1. HfTa8Nb2 (space group C2/m): r2SCAN volume per atom 18.4 Å3/atom